Computed values

CH3I(a) → CH3(a) + I(a) on Al3Sc(111)-Al/Sc | RPBE//rev-vdW-DF2 | transition-state energy relative to the adsorbed reactant: 0.79 eV | apparent activation energy relative to the gas-phase reactant: 0.56 eV
the aqueous conversion of [CdF2(H2O)4] (distorted octahedral, singlet) to [CdF2(H2O)3] (trigonal bipyramidal, singlet), balanced by liquid water | PBE0-D3(BJ)/SMD//B3LYP-D4 with no outer waters (remark: not checked against measurements) | standard Gibbs energy change (ΔG°, 25 °C): -5.3 kJ/mol
Mo(CH2CHCHCH2)2(CH2CHCHCH) adsorbed on the Mo (110) facet | rev-vdW-DF2 | Mo–H bond distance in the adsorbate: 2.02 Å
a-WO3 with 4.1 OH/nm² (W native oxide model), (ethylcyclopentadienyl)(pyrrolyl)ruthenium adsorbed, 1.46 nm² cell, gas at 10 Pa | transition-state theory on optB88-vdW//r2SCAN+rVV10 (remark: not checked against measurements; one patch of a glass that a learned potential made) | base-10 logarithm of the equilibrium fractional coverage of the intact adsorbate at 250 °C, without reactions: -0.4
amorphous SiO2 surface with an OH density of 4.1 nm⁻², MoCl5 adsorbed on a full inhibitor layer of pivalic acid (bound by tBuCOOH + OH* → C5H9O2* + H2O; 2.8 per nm²), 1.45 nm² cell | transition-state theory on rev-vdW-DF2//r2SCAN+rVV10 (remark: not checked against measurements; one patch of a glass that a learned potential made; the slab has a lower form; with estimated vibrations) | Arrhenius Ea for molecular desorption at 400 °C: 0.70 eV | log10 of the molecular desorption rate constant in s⁻¹ at 250 °C: 10.8 | log10 of the molecular desorption rate constant in s⁻¹ at 400 °C: 12.3
Cs + Ir system (two neutral atoms in free space), lowest electronic state found, the interaction energy over the bare nuclei's repulsion | scalar-relativistic r2SCAN (remark: not checked against measurements; lacks spin-orbit coupling, which matters here) | screening function at r = 1.2 Å: 0.00262 | screening function at r = 1.3 Å: 0.00179 | screening function at r = 1.4 Å: 0.00121 | screening function at r = 1.5 Å: 0.000802 | screening function at r = 1.6 Å: 0.000514 | screening function at r = 1.8 Å: 0.000173
a shorted capacitor of tetragonal (P4mm) BaTiO3 (001) between Rh(001) electrodes, 17 cation planes thick, ending in TiO2, fcc Rh strained to fit the film, abrupt single-domain model | PBEsol on r2SCAN+rVV10 geometries (remark: the same calculation in HSE06 missed its lab check; carriers spilled into the film in r2SCAN+rVV10, so barriers and fields reflect a pinned band edge, not the interface) | electron barrier Φe at the interface with negative bound polarization charge: 0.24 eV | electron SBH at the interface on the head side of the polarization vector: -0.30 eV | p-type SBH (polarization away from the interface): 1.57 eV | φBp at the interface where P points from the film into the electrode: 2.11 eV
gas-phase dissociative ionization e⁻ + ZrCp(NH2) → ZrCp⁺ + NH2 + 2 e⁻ | CCSD(T)//ωB97X-D3(BJ) (remark: not checked against measurements) | thermodynamic energy threshold E_thr at 0 K: 9.94 eV
formation of the H⁺ fragment ion from gaseous WHF⁺ by neutral loss of WF | ωB97M-V//ωB97X-D3(BJ) (remark: not checked against measurements) | E_diss at 0 K: 8.32 eV
beta-gallium sesquioxide, Ti_Ga, on the 4i site with 6 O neighbours at a mean 2.00 Å, with the pure elements as reservoirs | rev-vdW-DF2 with HSE06 band edges (remark: not checked against measurements) | formation energy (EF = Eg/2): -4.02 eV | most stable charge state with the Fermi level at midgap: 1 e
In4AsP3 [No. 215], Cr_i, an ordered alloy | HSE06 | shortest Cr–P bond length, q = +2: 2.48 Å
In-Ga-Zn oxide (amorphous, 2:1:1 metal atomic ratio), O atom (neighbours In at 2.13 Å (which has 5 O), In at 2.16 Å (5 O), Ga at 2.20 Å (5 O), In at 2.33 Å (5 O); 2.44 Å from the defect) at an O vacancy (charge +2; the missing O was bonded to 4 In; nearest metals In at 2.1 Å, In at 2.5 Å, In at 2.6 Å, In at 2.7 Å and Zn at 3.6 Å) | LAK with a full core hole on r2SCAN geometries (remark: such values missed their lab check; a learned potential made the glass) | shift in the O K-edge absorption threshold with respect to the same atom without the defect: -0.28 eV | O K-edge absorption centroid shift relative to the same atom without the defect: -0.30 eV